{"formula": "bare, unpassivated (-111) surface of the monoclinic polymorph of HfO₂", "case": "C atom (in C3H9OSi; bonded to 3 H and Si; C-Si 1.86 Å; one of 2 alike) of reacted SiMe3(OH) (split into C3H9OSi (on Hf) and H (on O)), adsorbate coverage of 0.76 per nm²", "xc": "r2SCAN ΔSCF on r2SCAN+rVV10 geometries", "remark": "its lab check passed, but had no case like this; other products may be lower", "C 1s binding energy (referenced to the vacuum level of the adsorbate-free surface, calibrated to one measured line) [eV]": 288.92}
{"formula": "hydroxylated anatase TiO2(001), with 4.7 terminal OH per nm²", "case": "C atom (in C7H18NSi, which has no bond to the surface; bonded to 2 H and 2 C; one of 2 alike) of reacted trimethyl(pyrrolidino)silane (turned into C7H18NSi (with H from the slab, with no bond to the surface)), coverage 0.78 per nm²", "xc": "r2SCAN ΔSCF on r2SCAN+rVV10 geometries", "remark": "its lab check passed, but had no case like this; the real surface's full reconstruction is left out; other products may be lower", "C 1s binding energy (referenced to the vacuum level of the adsorbate-free surface, calibrated to one measured line) [eV]": 290.94}
{"formula": "O/TiN(111) (1 ML in bulk-continuation N sites, 1/3 of the O present as OH)", "case": "C atom (in C12H35HfN4; bonded to 2 H, N and C; one of 4 alike) of reacted Hf(NEtMe)4 (turned into C12H35HfN4 (with H3 from the slab, on O)), adsorbate coverage of 0.62 per nm²", "xc": "RPBE ΔSCF on r2SCAN+rVV10 geometries", "remark": "its lab check passed, but had no case like this; an idealized termination; other products may be lower; the hole is probably overscreened in this small cell", "C 1s core-level binding energy relative to EF (calibrated against one experimental peak) [eV]": 287.29}
{"formula": "clean, distorted cubic TaN(100) surface", "case": "C atom (bonded to 3 H and N; C-N 1.45 Å) of intact adsorbed Sn(NMe2)4, adsorbate coverage of 0.65 per nm²", "xc": "r2SCAN ΔSCF on r2SCAN+rVV10 geometries", "remark": "its lab check passed, but had no case like this; the thin slab distorts; the surface is metastable, as it has a lower form; the slab is probably too thin, so it may be 0.4 eV off; at best metastable, as a reacted form is lower; the hole is probably overscreened in this small cell; a charge-transfer final state, so the main line may lie higher", "C 1s core-level binding energy relative to EF (calibrated against one experimental peak) [eV]": 286.74}
{"formula": "α-cristobalite SiO2(101) with 4.9 OCH3 per nm²", "case": "C atom (in C2H6Ga; bonded to 3 H and Ga; one of 2 alike) of reacted GaMe3 (split into C2H6Ga (on O) and C2H6 (with CH3 from the slab, with no bond to the surface)), coverage 0.61 per nm²", "xc": "PBEsol ΔSCF on r2SCAN+rVV10 geometries", "remark": "its lab check passed, but had no case like this; other products may be lower", "C 1s binding energy (referenced to the vacuum level of the adsorbate-free surface, calibrated to one measured line) [eV]": 288.33}
{"formula": "uncovered (0001) face of ruthenium", "case": "C atom (bonded to 2 H and 2 C) of intact adsorbed Si(nPr)(OMe)3, adsorbate coverage of 0.63 per nm²", "xc": "PBEsol ΔSCF on r2SCAN+rVV10 geometries", "remark": "its lab check passed, but had no case like this", "C 1s core-level binding energy relative to EF (calibrated against one experimental peak) [eV]": 284.78}
{"formula": "uncovered (110) face of tungsten", "case": "C atom (in C5H13O2Si; bonded to 3 H and O; one of 2 alike) of reacted Si(nPr)(OMe)3 (split into C5H13O2Si (on W) and CH3O (on W)), adsorbate coverage of 0.67 per nm²", "xc": "RPBE ΔSCF on r2SCAN+rVV10 geometries", "remark": "its lab check passed, but had no case like this; other products may be lower", "C 1s core-level binding energy relative to EF (calibrated against one experimental peak) [eV]": 286.31}
{"formula": "Si(100)-(2×1) with two F atoms per dimer, one at each end", "case": "C atom (bonded to 3 H and N; C-N 1.45 Å; one of 6 alike) of intact adsorbed Sn(NMe2)4, adsorbate coverage of 0.85 per nm²", "xc": "r2SCAN ΔSCF on r2SCAN+rVV10 geometries", "remark": "its lab check passed, but had no case like this; at best metastable, as a reacted form is lower", "C 1s binding energy (referenced to the vacuum level of the adsorbate-free surface, calibrated to one measured line) [eV]": 291.89}
{"formula": "uncovered (110) face of molybdenum", "case": "C atom (bonded to 3 H and C; C-C 1.51 Å) of intact adsorbed Ru(EtCp)2, adsorbate coverage of 0.89 per nm²", "xc": "r2SCAN ΔSCF on r2SCAN+rVV10 geometries", "remark": "its lab check passed, but had no case like this; partly dissociated, with a bond stretched by over 18%", "C 1s core-level binding energy relative to EF (calibrated against one experimental peak) [eV]": 284.85}
{"formula": "bare, unpassivated (-111) surface of the monoclinic polymorph of ZrO₂", "case": "C atom (in C3H7O; bonded to H, O and 2 C) of reacted Ti(OiPr)4 (split into C9H21O3Ti (on O and Zr) and C3H7O (on Zr)), adsorbate coverage of 0.56 per nm²", "xc": "PBEsol ΔSCF on r2SCAN+rVV10 geometries", "remark": "its lab check passed, but had no case like this; other products may be lower", "C 1s binding energy (referenced to the vacuum level of the adsorbate-free surface, calibrated to one measured line) [eV]": 291.13}
{"formula": "(0001)-oriented β-Si₃N₄ with surface concentrations of 6.0 × 10¹⁴ NH₂/cm² and 6.0 × 10¹⁴ NH/cm²", "case": "C atom (in a molecule with no bond to the surface; bonded to 3 H and N; one of 8 alike) of intact adsorbed Zr(NMe2)4, adsorbate coverage of 0.67 per nm²", "xc": "r2SCAN ΔSCF on r2SCAN+rVV10 geometries", "remark": "its lab check passed, but had no case like this", "C 1s binding energy (referenced to the vacuum level of the adsorbate-free surface, calibrated to one measured line) [eV]": 289.89}
{"formula": "clean AlN(10-10)", "case": "C atom (in C6H16NSi; bonded to 3 H and C; C-C 1.54 Å; one of 3 alike) of reacted SiH3(NiPr2) (split into C6H16NSi (on Al and N) and H (on Al)), adsorbate coverage of 1.08 per nm²", "xc": "r2SCAN ΔSCF on r2SCAN+rVV10 geometries", "remark": "its lab check passed, but had no case like this; other products may be lower", "C 1s binding energy (referenced to the vacuum level of the adsorbate-free surface, calibrated to one measured line) [eV]": 290.35}
{"formula": "hydroxylated wurtzite ZnO(0001), with 5.6 bridging OH per nm²", "case": "C atom (in C3H9Sn; bonded to 3 H and Sn; one of 3 alike) of the adsorbed product of the step O-H* + SnMe4 → O-SnMe3* + CH4, coverage 0.92 per nm²", "xc": "r2SCAN ΔSCF on r2SCAN+rVV10 geometries", "remark": "its lab check passed, but had no case like this; the slab has an unscreened polarization field; the slab's own field lowers the top's lines by roughly 0.2 eV against the substrate's; the product may have lower forms", "C 1s binding energy (referenced to the vacuum level of the adsorbate-free surface, calibrated to one measured line) [eV]": 288.29}
{"formula": "uncovered (100) face of copper", "case": "C atom (in C6H16NSi; bonded to H, N and 2 C; one of 2 alike) of reacted SiH3(NiPr2) (split into C6H16NSi (on Cu) and H (on Cu)), adsorbate coverage of 0.99 per nm²", "xc": "r2SCAN ΔSCF on r2SCAN+rVV10 geometries", "remark": "its lab check passed, but had no case like this; other products may be lower; the hole is probably overscreened in this small cell", "C 1s core-level binding energy relative to EF (calibrated against one experimental peak) [eV]": 285.57}
{"formula": "bare In0.5Ga0.5As(110)", "case": "C atom (bonded to 3 H and C) of intact adsorbed acetic acid, coverage 0.69 per nm²", "xc": "HSE06 ΔSCF on r2SCAN+rVV10 geometries", "remark": "its lab check passed, but had no case like this; the alloy is an ordered stand-in", "C 1s binding energy (referenced to the vacuum level of the adsorbate-free surface, calibrated to one measured line) [eV]": 290.79}
{"formula": "monoclinic HfO₂(010) between platinum(111) electrodes", "case": "added C atom (bonded to 3 Pt at 1.98 to 2.06 Å and 2 Hf at 2.38 to 2.66 Å; 1.3 Å outside the electrode's outer plane) at C on O's site (1.3 Å outside the electrode's outer plane) in a stack", "xc": "r2SCAN ΔSCF", "remark": "atoms' shifts narrowly missed their lab check; one small model of the interface; atoms move off their sites; the oxide's binding energies are probably too high", "C 1s BE (vs. EF, calibrated to one measured line) [eV]": 283.64}